Computed values

Within phonons at Γ and the response to a field (r2SCAN+rVV10), orthorhombic RuGa₂ (No. 70) is found to have a static permittivity, as AMSET was given it of 59.9 and a polar phonon's effective energy of 29 meV.
orthorhombic Sr₂Al₆O₁₁ (No. 58) was studied in r2SCAN0 (remark: without LO-TO splitting), where its top optical phonon equals 993 cm-1.
tetragonal ErMn₂Si₂ (No. 139) was studied in r2SCAN meta-GGA, where its mean linear thermal expansion at 300 K in the full quasi-harmonic approximation by r2SCAN equals 9.6 10⁻⁶/K and its share of the positive part of the expansion at 300 K that modes with a negative Grüneisen parameter cancel, by r2SCAN equals 0.00 %.
cubic Zn₄SeS₃ (No. 215) was studied in r2SCAN meta-GGA, where its lattice thermal conductivity in its best direction at 300 K by the Boltzmann equation in r2SCAN equals 21.05 W/(m K).
Within r2SCAN meta-GGA, Sc6TeSe2 (P21/c) is found to have a bulk modulus of 70 GPa.
Within HSE06 with spin-orbit coupling, AuSiP (R3m) is found to have a spin splitting at the conduction edge in HSE06 of 89 meV, a band gap with spin-orbit coupling in HSE06 of 1.32 eV, a spin splitting at the valence edge in HSE06 of 34 meV, an excess of the least direct gap over the band gap with spin-orbit coupling in HSE06 of 0.08 eV and a valley splitting of the valence edge in HSE06 of 34 meV.
Within Boltzmann equation in r2SCAN, hexagonal SrGa₂O₄ (No. 173) is found to have a mean width of the phonons, as a share of their frequency, in r2SCAN at 300 K of 11.4 %.
Within r2SCAN+rVV10, ThMnAl (Imma) is found to have a calculated band gap of 0.00 eV.